First-principles data

* RhSi3P3 (Cm, #8): HSE06 computed band gap 1.54 eV
* ordered Na0.5Li0.5PO3 (P1, #1): HSE06 computed least direct gap 7.31 eV, density 2.17 g/cm³, energy above competing phases 26 meV/atom
* Na2LiYF6 (P2_1/c, #14): r2SCAN volume 12.8 Å³ per atom
* LiBC (P63/mmc): r2SCAN shear modulus 139.8 GPa, Young's modulus 324 GPa
* InCrF3 (I4/mcm, #140): r²SCAN+U formation energy -2.31 eV per atom
* BaSnSe2S (Pnma, #62): HSE06 computed least direct gap 1.39 eV
* Ra2ScUO6 (Fm-3m, #225): r2SCAN largest atomic moment 0.89 μB, magnetisation 0.00 T, lead of parallel spins over the best other order 0.0 meV per magnetic atom
* Ta4PdS2 (I4/mmm): r²SCAN+rVV10 density 12.98 g/cm³, energy above competing phases 272 meV/atom, cohesive energy 6.75 eV/atom, states at Fermi level 0.96 per eV per atom
* TiRh2Pd2 (Cmmm, #65): r2SCAN computed band gap 0.00 eV
* AgAl5S8 (R-3m, #166): r2SCAN volume 18.5 Å³ per atom
* ordered In1.5Al0.5Te3 (Cm, #8): r2SCAN bulk modulus 14 GPa
* BaTh2S4 (I-42d): r2SCAN volume 24.4 Å³ per atom
* cubic magnesium hexafluorozirconate: PBE net magnetic moment 0.00 μB per atom
* SiO2 (silica) (I-42d, #122): LDA computed band gap 5.48 eV [measured: SiO2 (phase not stated): band gap 9.0 eV (indirect)]
* TiVRh6 (Fm-3m, #225): r2SCAN shear modulus 157.6 GPa, Young's modulus 395 GPa
* PtRh2O4 (R-3m): r²SCAN+rVV10 largest atomic moment 0.20 μB, magnetisation 0.00 T, size of the spin polarisation at Fermi level 0.0 %, lead of parallel spins over the best other order -5 meV per magnetic atom